compound & system & method & remark & result \\
\hline
CH3CH* fragmentation step giving CH3* + CH* on an Mo(110) slab & - & harmonic transition-state theory on rev-vdW-DF2 & this method missed its lab check on barriers & log10 kf(200 °C) in s⁻¹ 3.5; log10 kf(300 °C) in s⁻¹ 5.3; log10 kf(400 °C) in s⁻¹ 6.6; log10 of the reverse rate coefficient in s⁻¹ per surface site at 300 °C, for unit coverages of the reacting species -2.7 \\
CH2C(CH2)CH2O* → CH2C(CH2)CHO* + H* on Ru(0001) & - & harmonic transition-state theory on optB88-vdW//rev-vdW-DF2 & the same calculation in rev-vdW-DF2 missed its lab check on barriers & log10 kf(200 °C) in s⁻¹ 9.9; log10 kf(300 °C) in s⁻¹ 10.5; log10 kf(400 °C) in s⁻¹ 10.9; log10 of the reverse rate coefficient in s⁻¹ per surface site at 300 °C, for unit coverages of the reacting species 6.0 \\
IrH(CO)* → Ir(CO)* + H* on Ir(111) & - & harmonic transition-state theory on RPBE//rev-vdW-DF2 & - & log10 kf(200 °C) in s⁻¹ 10.7; log10 kf(300 °C) in s⁻¹ 11.2; log10 kf(400 °C) in s⁻¹ 11.5; log10 of the reverse rate coefficient in s⁻¹ per surface site at 300 °C, for unit coverages of the reacting species 11.9 \\
reaction Rh(acac)(CO)2* → Rh(CH3C(O)CHC(CH2)O)(CO)2* + H* on Rh(111) precovered with 6.4 CH3 per nm² & 1.57 nm² cell, acac: acetylacetonate & harmonic transition-state theory on rev-vdW-DF2 & this method missed its lab check on clean surfaces' barriers; the barrier may be too high, as the path starts above the reactants' lowest state; may be too fast, as any rise to the separated fragments isn't counted & log10 kf(200 °C) in s⁻¹ -0.3; log10 kf(300 °C) in s⁻¹ 1.8; log10 kf(400 °C) in s⁻¹ 3.3; log10 of the reactive sticking coefficient at 300 °C, neglecting site blocking by the layer 0.0 \\